Simulation summary

formula, symmetry, system, experimental value, method, remark, result
hexagonal La2Ni3Ge, P-6m2, -, -, SevenNet-l3i5 (machine-learned potential), without LO-TO splitting, ω_max(Γ) 216 cm-1
rhombohedral MoN, R3m, -, -, GGA-PBEsol, -, mean density of states in a window of roughly ±0.2 eV centred on E_F 0.409 states/eV per atom; Fermi-surface average of v_F 6.224 10⁵ m/s; unscreened plasma energy averaged over polarisation directions 6.843 eV; intraband plasma frequency ω_p (E ∥ ab) 8.166 eV; c-axis unscreened plasma energy 2.665 eV; ρ × λ (directional average) 7.238 10⁻¹⁶ Ω m²
hexagonal LaAuSn, P6_3mc, (0001)-plane biaxial strain: -2%, -, OFR2, "doubtful: the average over energy may be far from the value at the Fermi level itself, and can even change the other way", mean density of states in a window of roughly ±0.2 eV centred on E_F 0.330 states/eV per atom
tetragonal Rb2CaMgAs2, P-4m2, -, -, PET-OMat-S (machine-learned potential), without LO-TO splitting, ω_max(Γ) 235 cm-1
rhombohedral LiCdAs, R-3m, -, -, r²SCAN+rVV10, -, calculated density 5.026 g/cm^3; average nearest-neighbor distance ⟨d_NN⟩ 2.637 Å; a-axis lattice constant 4.368 Å; c 23.31 Å; average distance from the Cd site to its 3 nearest neighbors 2.635 Å
orthorhombic Fe3CoNi, Cmcm, -, -, PBEsol+DMFT, -, theoretical bandgap energy 0.00 eV
orthorhombic BaScMg, Imma, -, -, GGA-PBEsol, -, volume per atom 32.8 A^3/atom
monoclinic ordered CdS0.8Se0.2, Cm, uniaxial strain ε = +3% along [010], -, GGA-PBEsol, -, theoretical bandgap energy 0.81 eV
tetragonal K2BaTa2O7, I4/mmm, -, -, r²SCAN+D3(BJ), -, orientationally averaged effective hole mass (harmonic average) 1.677 m0
hexagonal Ti4AlC2Se, P-6m2, -, -, AM05, -, theoretical bandgap energy 0.00 eV
tetragonal WRu2Ni, P4/mmm, in the NbRu2Ni lattice, -, MACE-MPA-0 (machine-learned potential), without LO-TO splitting, ω_max(Γ) 182 cm-1
tetragonal HfZr2Cu, P4/mmm, in the HfZr2Ag lattice, -, LDA, -, mean density of states in a window of roughly ±0.2 eV centred on E_F 0.764 states/eV per atom; Fermi-surface average of v_F 2.700 10⁵ m/s
Nb5Mn, Cmmm, -, -, GGA-PBEsol, -, volume per atom 16.3 A^3/atom
monoclinic LaThN2I, P2_1/m, -, -, mTASK, -, electron effective mass 1.06 m0
La4Te3SeCl4, Fmm2, -, -, HSE06+D3(BJ), doubtful, electron effective mass 0.64 m0
VMnAl2, F-43m, -2% uniaxial strain along [110], -, HSE, -, theoretical minimum direct energy gap 0.611 eV; strain-induced change in total energy 1.463 meV atom⁻¹; uniaxial stress σ (positive in tension) -1.982 GPa
monoclinic Rh3PtGa2, P2/m, -, -, GGA-PBEsol, -, mean density of states in a window of roughly ±0.2 eV centred on E_F 0.686 states/eV per atom; Voigt–Reuss–Hill shear modulus 94.85 GPa; modulus of elasticity (Hill average) 251.0 GPa; Voigt-Reuss-Hill Poisson ratio ν_VRH 0.323; longitudinal wave speed c_L in a polycrystal 5.301 km/s; transverse acoustic velocity v_T in polycrystalline form 2.710 km/s
triclinic AgSnI3, P1, -, -, WC, doubtful, orientationally averaged effective hole mass (harmonic average) 0.388 m0
tetragonal Sr2AlTaO6, I4/m, -, -, SCAN0, -, theoretical minimum direct energy gap 6.322 eV
monoclinic Mo2S2SeTe, Cm, -, -, r²SCAN+D3(BJ), -, minimum optical phonon frequency ω_min at the Γ point (imaginary modes negative) 110.2 cm-1
monoclinic Cu2HgSiSTe2Se, Cm, -, -, r²SCAN, -, volume per atom 24.5 A^3/atom
Cd2Fe3Si, R-3m, +1.6% biaxial strain in the (0001) plane, -, mBEEF, -, volume per atom 14.8 A^3/atom
Mg2AlSi, Amm2, -, -, r²SCAN+D3(BJ), doubtful: it includes the strain energy of another functional's geometry, E_f -0.01 eV per atom
hexagonal ordered Ta0.5Nb0.5N, P-6, -, -, PET-OMat-S (machine-learned potential), -, E_f -1.14 eV per atom
cubic RhAsS, P2_13, -, RhAsS (phase not stated): band gap 1.2 eV, r²SCAN, -, theoretical bandgap energy 1.42 eV
orthorhombic ordered Sn0.5Si0.5O2, Cmmm, "-4.5% biaxial strain in (001), no Poisson relaxation", -, QSGW, -, theoretical bandgap energy 7.11 eV
tetragonal Sr2CuZnN, P4/mmm, -, -, GGA-PBEsol, -, mean density of states in a window of roughly ±0.2 eV centred on E_F 0.717 states/eV per atom; Voigt–Reuss–Hill shear modulus 27.69 GPa; modulus of elasticity (Hill average) 71.59 GPa; single-crystal elastic constant C11 104.8 GPa; single-crystal elastic constant C12 18.46 GPa; single-crystal elastic constant C13 31.06 GPa
trigonal Ga2BP3, P3m1, -, -, LDA, -, E_f -0.20 eV per atom
trigonal SrCa2Mg6Sb6, P-31m, -, -, r²SCAN, -, orientationally averaged effective hole mass (harmonic average) 0.268 m0; maximum zone-centre vibrational frequency of the computational cell 258.8 cm-1; mixing energy relative to CaMg2Sb2 and SrMg2Sb2 in the P-3m1 structure 3.829 meV atom⁻¹
tetragonal TiRhCu2Al8, P422, -, -, PBEsol+DMFT, -, max. long-lived d moment (PM state) 0.314 μ_B; highest instantaneous on-site magnetic moment of the d electrons 1.674 μ_B; quasiparticle mass enhancement 1/Z 1.095
tetragonal RbK3Na4S4, I4mm, +3.6% shear deformation between [100] and [001], -, GGA-PBEsol, -, strain-induced change in total energy 1.279 meV atom⁻¹; τ_shear 0.442 GPa
rhombohedral CsLi2CeCl6, R-3, -, -, r²SCAN, -, maximum local spin moment 0.994 μ_B